Simulation summary

formula  space group  theory  result
CuPt2F12  #2  r2SCAN+U+rVV10  sizes of spin moments (with spin-orbit coupling, Cu) 0.83 μB; sizes of spin moments (with spin-orbit coupling, Pt) 0.26 μB; sizes of spin moments (with spin-orbit coupling, F) 0.07 μB; net spin moment (with spin-orbit coupling) 2.46 μB per formula unit
Ra3MnPaS6  R-3c  r2SCAN+rVV10  sizes of spin moments (with spin-orbit coupling, Mn) 4.31 μB; sizes of spin moments (with spin-orbit coupling, Pa) 0.76 μB
Sr6ZnIr2O12  #12  r2SCAN  sizes of spin moments (with spin-orbit coupling, Ir) 0.69 μB
Ta2MoSeS5  #8  r2SCAN+rVV10  sizes of spin moments (with spin-orbit coupling, Mo) 0.13 μB
V3Te4  #176  r2SCAN+rVV10  sizes of spin moments (with spin-orbit coupling, V) 2.09 μB
Cs2CeThSe4  #10  r2SCAN+rVV10  sizes of spin moments (with spin-orbit coupling, Ce) 1.11 μB
PuTa6Cl18  #148  r2SCAN+U  sizes of spin moments (with spin-orbit coupling, Pu) 4.57 μB; net spin moment (with spin-orbit coupling) 5.85 μB per formula unit
La8IrGe2  #12  r2SCAN  sizes of spin moments (with spin-orbit coupling, La) 0.14 μB
Ca3Th2PuN6  #12  r2SCAN  sizes of spin moments (with spin-orbit coupling, Pu) 3.44 μB
HfNiRuGa  #216  r2SCAN  sizes of spin moments (with spin-orbit coupling, Ni) 0.39 μB; sizes of spin moments (with spin-orbit coupling, Ru) 0.22 μB; net spin moment (with spin-orbit coupling) 0.62 μB per formula unit
RaVS3  #36  r2SCAN  sizes of spin moments (with spin-orbit coupling, V) 0.91 μB; net spin moment (with spin-orbit coupling) 1.00 μB per formula unit
ScHfIn2  #65  r2SCAN  sizes of spin moments (with spin-orbit coupling, Sc) 0.47 μB; sizes of spin moments (with spin-orbit coupling, Hf) 0.16 μB
TiTaCo  #69  r2SCAN  sizes of spin moments (with spin-orbit coupling, Ti) 0.24 μB; net spin moment (with spin-orbit coupling) 0.19 μB per formula unit
LiAc2IrO6  #148  r2SCAN  sizes of spin moments (with spin-orbit coupling, Ir) 0.74 μB; net spin moment (with spin-orbit coupling) 1.79 μB per formula unit
Ag2TcI6  #148  r2SCAN+rVV10  sizes of spin moments (with spin-orbit coupling, Tc) 2.22 μB
Sc6Sn2Ge  P-62m  r2SCAN  sizes of spin moments (with spin-orbit coupling, Sc) 0.55 μB; net spin moment (with spin-orbit coupling) 5.90 μB per formula unit